Task: estimate the HISS result for a (11-20) slab of ilmenite TiNiO3 in R-3 (10.0 Å film) (remark: not the ground state).
Answer: electron affinity χ 3.79 eV

Q: What does HSE12 give for the (001) surface of VOF in P41212 (9.1 Å film) (remark: doubtful: this k-mesh is coarse for a metal)?
A: The electron affinity χ is 2.80 eV.

Task: estimate the BEEF-vdW result for a (001) slab of monoclinic ThPo2Br2 in C2/m (6.7 Å film).
Answer: electron affinity χ 4.36 eV

Q: What does HISS+SOC give for a (100) slab of orthorhombic CuLi4NBr2 in Immm (7.3 Å film)?
A: The electron affinity χ is 2.33 eV.

Task: estimate the r2SCAN meta-GGA result for a (001) surface slab of HfCdF6 (about 8 Å thick, with H for the outermost F).
Answer: electron affinity χ 4.11 eV

Q: What does HSE06 hybrid DFT give for a (100) surface slab of Na3H2I (about 9 Å thick (on the ordered crystal's own axes), with K for the outermost Na)?
A: The electron affinity χ is 0.69 eV.

Task: estimate the DFT-LDA result for a (11-20) slab of rhombohedral ordered Mg0.5Hg0.5S in R-3m (7.9 Å film).
Answer: electron affinity χ 4.28 eV

Task: estimate the HISS result for a (100) slab of orthorhombic CuRbO2 in Cmcm (7.3 Å film).
Answer: electron affinity χ 2.44 eV

Q: What does DFT-LDA give for a (010) slab of monoclinic RbBr2Cl in Cm (10.2 Å film)?
A: The electron affinity χ is 4.61 eV.

Task: estimate the MS0 result for a (11-20) slab of trigonal MgCa2S3 in P-3m1 (9.7 Å film).
Answer: electron affinity χ 1.94 eV

Q: What does HSE06 hybrid DFT give for a (001) slab of orthorhombic SnBaS3 in Pnma (14.5 Å film)?
A: The electron affinity χ is 3.42 eV.

Q: What does HSE06 hybrid DFT give for a (101) slab of tetragonal Zn2GeTe4 in I-42m (10.6 Å film)?
A: The electron affinity χ is 3.92 eV.

Task: estimate the GGA-PBEsol result for a (110) slab of orthorhombic Hg2CdSe2Te in Cmc2_1 (6.6 Å film).
Answer: electron affinity χ 4.20 eV

Task: estimate the mBEEF result for a (110) slab of tetragonal CsIF in I4/mmm (12.3 Å film).
Answer: electron affinity χ 2.93 eV

Q: What does r2SCAN meta-GGA give for a (110) slab of monoclinic ZrO2 in C2/m (9.0 Å film)?
A: The electron affinity χ is 2.68 eV.
As measured, ZrO2 (phase not stated) has an electron affinity of 2.5 eV.

Task: estimate the r2SCAN meta-GGA result for a 2D sheet of Hf3S2SeTe3.
Answer: electron affinity χ 4.65 eV

Task: estimate the HSE06+D3(BJ) result for a 2D sheet of monoclinic ordered W0.4Mo0.6S0.4Se1.6 in Cm (1 layer).
Answer: electron affinity χ 3.76 eV

Q: What does HSE03+SOC give for a (001) slab of pseudo-scheelite CsO4I (14.4 Å film)?
A: The electron affinity χ is 3.83 eV.

Q: What does rev-vdW-DF2 give for a sheet of W2S2SeTe in Cm (1 layer) (remark: doubtful)?
A: The electron affinity χ is 4.17 eV.

Task: estimate the DFT-LDA result for a (11-20) slab of trigonal AgCsTeCl6 in P312 (6.9 Å film).
Answer: electron affinity χ 4.70 eV

Q: What does r2SCAN+D3(BJ)+SOC give for the (100) surface of SrCaSb in I4/mmm (9.7 Å film)?
A: The electron affinity χ is 2.48 eV.

Q: What does HISS give for a (11-20) slab of rhombohedral ordered Sn0.8Ge0.2Te in R-3m (4.4 Å film)?
A: The electron affinity χ is 3.69 eV.

Task: estimate the GGA-PBEsol result for a (010) surface slab of CdMg5S6 (about 11 Å thick ({110} on the underlying cubic axes), with Se for the outermost S).
Answer: electron affinity χ 3.75 eV

Q: What does HSE06 hybrid DFT give for a (101) slab of cristobalite-type GeO2 in P4_12_12 (4.1 Å film)?
A: The electron affinity χ is 4.03 eV.